Computed values

crystal & symmetry & system & theory & remark & result \\
\hline
bromellite (BeO) & - & F$_\text{O}$–H$_\text{i}$ center, charge -2, Cs symmetry, local vibrational mode: the highest of 3 & DFT (r2SCAN) & - & harmonic wavenumber 2060 cm-1; harmonic wavenumber (104-site cell, one k-point) 2057 cm-1; harmonic wavenumber (D in place of the defect's H) 1484 cm-1 \\
amorphous In-Zn mixed oxide with a molar In-to-Zn ratio of 2:1 & - & In atom (bonded to 6 O at 2.12 to 2.30 Å) (the higher in coupling of 2 such), quenched, defect-free, sample ID 8 & HSE06 on r2SCAN geometries & such values missed their lab check, which had only other elements; a learned potential made the glass & quadrupole coupling C_Q of ¹¹⁵In 201 MHz \\
HfO$_2$(100) thin-film capacitor (tetragonal P42/nmc polymorph) with N-terminated TiN(111) electrodes at zero bias (short circuit) & - & 8 cation planes thick, clamped to the polar phase's lattice, pseudocubic indices, fourfold axis in the plane along the polar phase's long axis, rock-salt TiN strained to fit the film, abrupt single-domain model, at the wider of its two interfaces & r2SCAN+rVV10 & not checked against measurements; an electrode reconstructed; the film reconstructed here & areal density of contacts from the film's Hf to the electrode's Ti 14.0 per nm²; shortest length of contacts from the film's Hf to the electrode's Ti 3.00 Å; mean length of contacts from the film's Hf to the electrode's Ti 3.45 Å \\
CW$_2$ & P-31m, No. 162 & Ir diffusion by exchange with a vacancy, occupying the W lattice site, associated with a missing W atom & DFT (r2SCAN) & this method missed its lab check & activation energy of diffusion at a fixed vacancy concentration 2.50 eV \\
GaN & - & Mg$_\text{Ga}$–Sn$_\text{Ga}$ center, charge 0, atom: Sn with 4 N at 2.01 to 2.07 Å, part of the defect & PBEsol ΔSCF on r2SCAN geometries & such values missed their lab check, which had only other elements & core-level Sn 3d binding-energy shift (relative to Sn on Ga's site at charge +1) -0.46 eV \\
amorphous Nb2O5 & - & one N2 molecule, at one cell's lowest site, centred 1.13 Å from the nearest atom of the undisturbed glass, closest contact N to O 2.66 Å, at rest & r2SCAN+rVV10 & a learned potential made the glass; bonds of the glass change; the energy may include a settling of the glass & harmonic wavenumber of the guest with the glass held still (highest mode) 2480 cm-1; harmonic wavenumber of the guest with the glass held still (2nd highest mode) 250 cm-1; harmonic wavenumber of the guest with the glass held still (3rd highest mode) 210 cm-1; harmonic wavenumber of the guest with the glass held still (4th highest mode) 150 cm-1; harmonic wavenumber of the guest with the glass held still (5th highest mode) 150 cm-1; harmonic wavenumber of the guest with the glass held still (6th highest mode) 80 cm-1 \\
amorphous In-Zn mixed oxide with a molar In-to-Zn ratio of 1:2 & - & O atom (bonded to 2 In and 2 Zn; 2.49 Å from the defect) at an O vacancy with two H 4.1 and 4.2 Å away (charge 0; as two H on metals; the missing O was bonded to 4 In; the metals nearest to the vacant site are In at 2.3 Å, In at 2.6 Å, In at 2.6 Å, In at 2.8 Å and Zn at 3.0 Å) & DFT (r2SCAN) & not checked against measurements; a learned potential made the glass; with the core hole its sign may differ & initial-state O 1s binding-energy shift (relative to its element's mean in the defect-free film) -0.38 eV; initial-state O 1s binding-energy shift (relative to the same atom without the defect) -0.48 eV \\
3C-SiC & F-43m & P on Si's site next to a vacancy of Si, 3C polytype, charge -1, spin 1, about Cs symmetry, nucleus: Si with 4 C at 1.82 to 1.91 Å, 3.67 Å from the atom with the most spin & DD-PBE0 on HSE06 geometries & - & net spin on the atom (in its Voronoi cell) 0.004 electrons \\
reaction Rh(cod)(Cp)* + O* → Rh(Cp)* + cyclo[CH(O)CH2CH2CHCHCH2CH2CH]* on Rh(111) precovered with 5.1 O per nm² & - & 1.57 nm² cell, cod: 1,5-cyclooctadiene & RPBE//rev-vdW-DF2 & the barrier may be too high, as the path starts above the reactants' lowest state; only an estimate, as no saddle converged & activation barrier from the separately adsorbed reactants 3.36 eV \\
α-cristobalite SiO$_2$(101) surface with 4.9 single silanol groups per nm² & - & band of the rock of CH3 bonded to Si (the lower in wavenumber of 2 such; one mode per cell) at the reacting site after the step O-H* + SiMe3(NEt2) → O-SiMe2(NEt2)* + CH4, computational cell 1.6 nm² in area & r2SCAN+rVV10 & not checked against measurements; the product may have lower forms & infrared intensity (per cell, field normal to the surface) 1.5 km/mol \\
corundum (Al$_2$O$_3$) & - & Ca$_\text{Al}$, charge +1, spin 1, about C1 symmetry, nucleus: O with 3 Al at 1.86 to 1.95 Å, 1 O at 2.14 Å and 1 Ca at 2.16 Å, 2.14 Å from the atom with the most spin & hybrid DFT (HSE06) & - & net p spin on the atom (in its PAW sphere) 0.373 electrons \\
unmodified AlN (10-10) surface & - & ordered monolayer of the sulfonic acid C10H5F17O3S (R-SO3H → RSO3* + H*, R = 1H,1H,2H,2H-perfluorodecyl, H* on a surface anion), packing density 2.16 molecules/nm², 1 per supercell & BEEF-vdW on rev-vdW-DF2 geometries & not checked against measurements & reaction energy per molecule (from the uncoated surface and the gas, negative if favourable) -5.30 eV \\
β-Si3N4(10-10) with 4.5 NH2 and 4.5 NH per nm² & - & etch step (*N)3Si(NH2) + HF(g) + H2O(g) → (*N)3SiF + H2O(g) + NH3(g) (HF replacing NH2, with H2O as the proton's relay), 1.32 nm² cell & r2SCAN+rVV10 & not checked against measurements; a proton is already shared or passed in the adsorbed state & co-adsorption energy of both molecules before reaction (negative if bound) -1.79 eV \\
m-HfO$_2$ & - & F$_\text{O}$–Ti$_\text{Hf}$ center, charge -1, spin 1, on the O site with 3 Hf at a mean 2.08 Å, about C1 symmetry, nucleus: O with 3 Hf at 2.09 to 2.18 Å and 1 Ti at 2.21 Å, 2.21 Å from the atom with the most spin & DD-PBE0 on HSE06 geometries & - & isotropic ¹⁷O hyperfine coupling a 2.23 MHz; axial ¹⁷O hyperfine coupling b (A∥ = a + 2b) 0.67 MHz; quadrupole coupling eQVzz/h of ¹⁷O -0.62 MHz; net spin on the atom (in its Voronoi cell) 0.036 electrons \\
Ca-atom interstitial in amorphous SiCN:H film material with hydrogen concentration of 21 at.% & - & ε$_F$ = E$_g$/2, referenced to the VBM & r2SCAN+rVV10 on r2SCAN geometries & not checked against measurements; the glass is a bond-switching model; no lower charge was tried; the guest binds to a flaw of the glass in some cells & most stable charge state 0.00 e \\
monoclinic O$_2$Zr & - & F$_\text{O}$–Nb$_\text{Zr}$ center, ground-state structure at each charge state q & hybrid DFT (HSE06) & the pair may not be bound; its two charges lie on unlike sites or axes; not checked against measurements & transition level above valence band (+2/+1) 3.52 eV; pressure coefficient of the transition level's height above the valence band (+2/+1) 7 meV/GPa; pressure coefficient of the transition level's depth below the conduction band (+2/+1) -11 meV/GPa \\
Ba-doped tetragonal (P42/nmc) Hf$_{0.75}$Zr$_{0.25}$O$_2$ with Ba on 6.25% of cation sites and compensating vacancies on 3.12% of O sites & - & zero stress, one Hf$_{23}$Zr$_7$Ba$_2$O$_{62}$ special quasirandom structure (SQS) & DFT (r2SCAN) & not checked against measurements; the tetragonal cell is distorted, and is tetragonal only on average & shortest edge of the pseudocubic cell 5.118 Å; middle edge of the pseudocubic cell 5.137 Å; longest edge of the pseudocubic cell 5.218 Å \\
amorphous InGaZnO4 (cooled at 270 K/ps) & - & metal with a share of the trapped electrons at an O vacancy holding one H (charge -1; with two electrons trapped on metals) & HSE06 ΔSCF on r2SCAN geometries & not checked against measurements; a learned potential made the glass; most sites may ionize in a larger cell; some sites include a lasting rearrangement of the glass; most sites are probably less stable than at charge +1 & scatter (1σ) of the core-level Ga 2p binding-energy shift (over 7 sites where that is Ga) 0.44 eV \\
hydroxylated wurtzite ZnO(0001) with 5.6 bridging OH/nm² & - & reaction OH* + NH3 → NH2* + H2O (surface group's replacement), slab model with a 1.08 nm² lateral cell & r2SCAN+rVV10 & not checked against measurements; the polar slab has an unscreened field; the product isn't quite the equation's & activation barrier (from the adsorbed state) 0.41 eV; transition-state energy (relative to the separated reactants) -0.71 eV; reverse barrier (from the adsorbed products) 0.00 eV; overall barrier (largest rise from any state to a later one, desorption included) 1.54 eV \\
non-crystalline Si$_2$N$_2$O with functional groups at areal densities of 1.7 nm⁻² (NH$_2$), 3.4 nm⁻² (OH) and 3.4 nm⁻² (NH) & - & etch step (*O)SiF3 + HF(g) + HF(g) → *OH + HF(g) + SiF4(g) (HF breaking the last Si-O back bond, with a second HF as the proton's relay; once the site has reacted with 2 HF; the site also has a dative bond to *NH2), Si site (starting bonds F 1.64, F 1.64, F 1.67, N 1.75, O 1.77 Å) whose 1.77 Å bond is broken, cell area 1.18 nm² & r2SCAN+rVV10 & a proton is already shared or passed in the adsorbed state; one patch of a glass that a learned potential made; one site of one small amorphous model; other bonds change too; the reference surface relaxed to a lower form; the relay never takes the proton; the surface is metastable, as it has a lower form & zero-point correction to the activation barrier (from the adsorbed state) -0.08 eV \\
reaction Ti(CH3)2Cp2* → Ti(CH2)(CH3)Cp2* + H* on Si-terminated C54-TiSi2(111) precovered with 8.8 Si per nm² & - & slab area 1.82 × 10⁻¹⁴ cm² per cell & harmonic transition-state theory on RPBE//rev-vdW-DF2 & the search may have missed a lower arrangement of the layer; only an estimate, as no saddle converged; may be too fast, as any rise to the separated fragments isn't counted & log10 of the reaction probability per collision from the gas (300 °C) -14.8 \\
borosilicate glass with four B to 15 Si (modelled as Si30B8O72) & - & one H2O molecule, at one cell's bottleneck, in a ring of 6 Si, 2 B and 8 O atoms, centred 2.18 Å from the nearest atom of the undisturbed glass, closest contact H to O 1.62 Å & r2SCAN+rVV10 & the glass is a bond-switching model & length of the hop over the barrier 2.9 Å; largest net move of an atom of the glass in the hop over the barrier 0.5 Å; barrier of that single hop from its shallower side (at coarser settings) 0.13 eV; barrier of that single hop from its deeper side (at coarser settings) 0.85 eV \\
single Cd atom on S-deficient freestanding monolayer 1T-SnS$_2$, one S atom removed from the top surface & - & - & rev-vdW-DF2 on r2SCAN+rVV10 geometries & not checked against measurements; may not be converged; a lower state that displaces an atom of the sheet isn't counted & barrier to pass through the sheet from its deepest site 1.22 eV \\
amorphous In-Zn mixed oxide with a molar In-to-Zn ratio of 1:5 & - & O vacancy holding one H (charge 0; as H on metal; the missing O was bonded to 1 In and 3 Zn; nearest metals Zn at 1.9 Å, Zn at 2.2 Å, Zn at 2.2 Å, In at 2.7 Å and Zn at 3.1 Å) & HSE06 on r2SCAN geometries & not checked against measurements; a learned potential made the glass; it may ionize in a larger cell; this form is never the stable one in HSE06 & standard deviation of the whole ESR pattern from In, Ga and H hyperfine splittings 271.9 mT; standard deviation of the whole ESR pattern from In, Ga and H hyperfine splittings (without the nucleus that adds most) 12.4 mT; participation ratio of the spin (as a share of a cell of about 150 atoms) 0.057 \\
bixbyite In$_2$O$_3$ & - & Br$_\text{O}$, charge +2, spin 1/2, about C1 symmetry, nucleus: O with 4 In at 2.27 to 2.54 Å and 1 Br at 2.36 Å, with the most spin & PBEsol on HSE06 geometries & - & isotropic ¹⁷O hyperfine coupling a -41.9 MHz; axial ¹⁷O hyperfine coupling b (A∥ = a + 2b) -74.3 MHz; quadrupole coupling eQVzz/h of ¹⁷O -7.13 MHz; net spin on the atom (in its Voronoi cell) 0.475 electrons \\
hydroxylated hexagonal La$_2$O$_3$(0001) (10.0 OH/nm²) & - & N atom (in C6H19N3OTa; bonded to 2 C and Ta) of the adsorbed product of the step O-Ta(NMe2)4* + H2O → O-Ta(NMe2)3(OH)* + HNMe2 (earlier: Ta(NMe2)5 binds at O-H and loses NMe2 as HNMe2), 0.83 nm⁻² coverage & r2SCAN on r2SCAN+rVV10 geometries & one of several forms of this termination; the surface is metastable, as it has a lower form; the product may have lower forms & Bader charge of N (ground state) -1.26 e \\
As at the Ga site near the GaAs(110) interface with HfO$_2$ on top & - & distance into GaAs from interface 2 of 1.1 Å, interface 2 being the lower (110) face of GaAs against HfO$_2$, neighbours 3 As + 1 O & TASK & one site in one model; a metastable level in HSE06; the same calculation in HSE06 missed its lab check & transition level above valence band of GaAs (+2/+1) 0.07 eV \\
MgO & Fm-3m & Zr on Mg's site, charge +1, 1 unpaired electron, no free-carrier scattering, 1e20 defects/cm³ & PBEsol (partly with r2SCAN force constants) + T-matrix and Boltzmann transport & the same calculation in r2SCAN missed its lab check on dopants that give free carriers; the defect's scattering is probably a little low; leaves out scattering by the defect's spin or reorientation; sensitive to a small gap between the defect's levels & reduction of the lattice thermal conductivity at 300 K 29 %; added thermal resistivity at 300 K 7.6 m K/kW \\
NiCp(NO) adsorbed on Si-terminated NiSi2(111) precovered with 2.6 N(CH3)2 per nm² & - & 1.15 nm² cell & r2SCAN+rVV10//rev-vdW-DF2 & the same calculation in rev-vdW-DF2 missed its lab check on clean surfaces & adsorption energy (negative if bound) -1.50 eV; change in adsorption energy from the clean surface (positive if weaker) 0.34 eV \\
HfO$_4$Zr & Pc, No. 7 & Al$_\text{Hf}$–F$_\text{O}$ center, polar orthorhombic phase, Hf and Zr in alternate (001) planes, charge -1, spin 1/2, on the O site with 2 Hf and 1 Zr at a mean 2.11 Å, about C1 symmetry, nucleus: Zr with 7 O at 2.07 to 2.26 Å, 3.52 Å from the atom with the most spin & r2SCAN on HSE06 geometries & hardly checked against measurements for such a metal; the orbital term is left out, and may be large; the isotropic part lacks core polarization; in a test radical the isotropic part was over 25% off the all-electron value & axial ⁹¹Zr hyperfine coupling b (A∥ = a + 2b) 1.36 MHz \\
a-SiO$_2$ (1 OH per 6 Si, Si$_{36}$O$_{75}$H$_6$ supercell) & - & reaction Si-OH + H2S → Si-SH + H2O of one molecule with one Si-OH bond, for one reaction site picked to give a low-energy transition state, where O joining 1 H and 1 Si at 125° is displaced from Si bonded to 4 O, breaking a 1.61 Å bond & rev-vdW-DF2 on r2SCAN+rVV10 geometries & the same calculation in r2SCAN+rVV10 missed its lab check on reaction energies; the glass is a bond-switching model & reaction energy (from the free gas and the empty glass, with the by-product removed to the gas, negative if favourable) 0.76 eV \\
amorphous In-Ga-Zn oxide (In:Ga:Zn = 1:2:1) & - & O atom (of a hydroxyl; neighbours Ga at 1.89 Å (which has 5 O), Ga at 2.05 Å (5 O); H at 1.001 Å; 1.0 Å from the defect) at interstitial H (charge +1; as a hydroxyl; nearest metals Ga at 2.4 Å, Ga at 2.4 Å, Zn at 2.6 Å, Zn at 2.7 Å and In at 2.8 Å), 1 eV broadening, energy scale calibrated to ZnO's measured peak & r2SCAN with a full core hole & not checked against measurements; a learned potential made the glass & peak cross-section of the O K-edge absorption (1st of 2 peaks) 0.97 Mb; peak cross-section of the O K-edge absorption (2nd of 2 peaks) 1.62 Mb \\